First-principles data

ωB97X-D3(BJ) predicts that WCl6 + GeH4 → WHCl5 + GeH3Cl (gas-phase ligand exchange) has a reaction entropy at 298 K and 1 bar of 47.2 J/(mol K) and a zero-point contribution to the reaction enthalpy of 6.4 kJ/mol.
ωB97X-D3(BJ) predicts that the gas-phase proton-transfer reaction Ni(CH2CHCH2)2 + PH3 → Ni(CH2CHCH2)(PH2) + CH3CHCH2 has a reaction entropy at 298 K and 1 bar of 56.1 J/(mol K) and a zero-point contribution to the reaction enthalpy of 5.2 kJ/mol.
ωB97X-D3(BJ) predicts that the gas-phase ligand exchange Nb(N(CH3)2)5 + AlH(CH3)2 → NbH(N(CH3)2)4 + Al(N(CH3)2)(CH3)2 has a reaction entropy at 298 K and 1 bar of 29.0 J/(mol K) and a zero-point contribution to the reaction enthalpy of 3.8 kJ/mol.
ωB97X-D3(BJ) predicts that the gas-phase protolysis InCp + CH3SH → In(CH3S) + CpH has a reaction entropy at 298 K and 1 bar of 22.3 J/(mol K) and a zero-point contribution to the reaction enthalpy of 5.4 kJ/mol.